Computed values

| Compound | Space group | Functional | Calculated lowest direct bandgap [eV] |
|---|---|---|---|
| tetragonal GeSiO4 | I-4 | GW (G0W0@PBE) | 7.776 |